First-principles data

[r2SCAN] barium yttrium niobium oxide (Ba₂YNbO₆) in Fm3̄m, No. 225: formation energy from the elements = -3.45 eV per atom
[PET-MAD-S 1.6 (machine-learned potential)] hafnium zirconium nitride (HfZrN) in Cmmm, No. 65, (010) face, 3.8 Å thick layer: surface formation energy = 2.21 J m-2
[PBEsol] ordered Ta₀.₅Nb₀.₅C(112̄0) slab in P6̄m2, No. 187, 3.7 Å thick layer: density of states within about 0.2 eV of the Fermi energy = 0.302 states/eV per atom
[PBE] CaInAl2As in P3m1, (11-20) surface, 8.8 Å film: surface formation energy = 0.44 J m-2
[PBE] beta-Si₃N₄, neutral N vacancy defect (Vac_N) (site 2 of 2), 28-atom supercell: total spin magnetic moment of the cell = 1 μB, maximum spin magnetic moment on a single atom = 0.051 μB
[PBE] Mn2FeSn in Ama2, (100) surface, 4.3 Å film (remark: doubtful): density of states within about 0.2 eV of the Fermi energy = 1.038 states/eV per atom
[PBE] Hf₂CSn MAX phase, neutral Hf vacancy defect (Vac_Hf), 32-atom supercell, elemental reference states (remark: doubtful): energy of formation = 3.58 eV
[PBEsol] MgAl₄ intermetallic in P1̄, No. 2, (010) face, 9.4 Å thick layer: workfunction = 4.09 eV